First-principles data

formula & symmetry & functional & ΔH$_{f}$ [eV atom⁻¹] & lab value \\
\hline
orthorhombic CaCu$_{2}$Ga intermetallic & Pmma & DFT (r2SCAN) & -0.28 & - \\
monoclinic K$_{2}$Mn$_{4}$S$_{5}$ (potassium manganese sulfide) & C2/m & DFT (r2SCAN) & -1.24 & - \\
Ni2SbTe2 & P63/mmc & DFT (PBE) & -0.26 & - \\
hexagonal Lu$_{2}$O$_{2}$Se (lutetium oxyselenide) & P6$_{3}$/mmc & DFT (r2SCAN) & -3.35 & - \\
orthorhombic MoFeAl$_{4}$ intermetallic & F222 & DFT (r2SCAN) & -0.20 & - \\
tetragonal NaGdRu$_{4}$P$_{4}$ (sodium gadolinium ruthenium phosphide) & P4/mmm & DFT (r2SCAN) & -0.91 & - \\
monoclinic NaLiCrO$_{3}$ (sodium lithium chromium oxide) & Cc & r²SCAN+U & -2.14 & - \\
Ni3TeO6-type Mn$_{2}$ScSbO$_{6}$ & - & r²SCAN+U & -2.42 & - \\
monoclinic AlF$_{3}$ (aluminum fluoride) & C2/c & hybrid DFT (HSE06) & -3.65 & AlF3 (R-3c): formation enthalpy -1510.4 kJ/mol (single crystal, 298.15 K, fluorine combustion calorimetry) \\
cubic As1 Bi2 N1 Sr6 & Fm$\bar{3}$m & r²SCAN+rVV10 & -1.10 & - \\
YAl2Si2 & P-3m1 & DFT (r2SCAN) & -0.41 & - \\
hexagonal Cr3 P2 Rh3 Si1 & P$\bar{6}$2m & DFT (PBE) & -0.55 & - \\
CoSi & Pnma & DFT (r2SCAN) & -0.43 & CoSi (P213): formation enthalpy -0.52 eV/atom (298 K) \\
rhombohedral Na$_{2}$ReCl$_{6}$ (sodium rhenium chloride) & R$\bar{3}$ & r²SCAN+rVV10 & -1.48 & - \\
monoclinic Cr(OH)F$_{2}$·H$_{2}$O & P2$_{1}$ & r²SCAN+U+rVV10 & -1.88 & - \\
rhombohedral Al1 As2 O6 Tl1 & R3 & r²SCAN+rVV10 & -1.74 & - \\
monoclinic I6 Nb3 Se1 & Cm & r²SCAN+rVV10 & -0.69 & - \\
Ba3FeO5 & I4/mcm & DFT (r2SCAN) & -2.50 & - \\
tetragonal Li$_{5}$Cu$_{2}$Al intermetallic & P4mm & DFT (PBE) & -0.10 & - \\
monoclinic MgPtAu$_{4}$ intermetallic & Cm & DFT (r2SCAN) & -0.32 & - \\
orthorhombic C1 F1 Lu1 N2 & Pmmm & hybrid DFT (HSE06) & -1.71 & - \\
Cs2AuICl6 & P21/c & r²SCAN+rVV10 & -1.27 & - \\
rhombohedral Pd$_{2}$IrTe$_{4}$ (palladium iridium telluride) & R$\bar{3}$m & r²SCAN+rVV10 & -0.30 & - \\
trigonal Rb$_{2}$HfI$_{6}$ (rubidium hafnium iodide) & P$\bar{3}$m1 & r²SCAN+rVV10 & -1.36 & - \\
bcc Fe & Im-3m & DFT (r2SCAN) & 0.00 & - \\
tetragonal Ba$_{3}$LaBi$_{2}$ intermetallic & P4/mmm & DFT (PBE) & -0.78 & - \\
Fe5Co8Ge3 & Pm-3m & DFT (r2SCAN) & -0.20 & - \\
monoclinic Sc$_{5}$Cl$_{8}$ (pentascandium octachloride) & C2/m & DFT (r2SCAN) & -2.06 & - \\
Cu3ScSe3 & P-31m & DFT (r2SCAN) & -0.78 & - \\
Rb2AgVSe4 & I-42m & r²SCAN+rVV10 & -0.94 & - \\
hexagonal Cs$_{2}$NaCl$_{3}$ (cesium sodium chloride) & P6$_{3}$/mmc & r²SCAN+rVV10 & -2.10 & - \\
hexagonal CaNi$_{2}$Zn$_{3}$ intermetallic & P6/mmm & DFT (r2SCAN) & -0.29 & - \\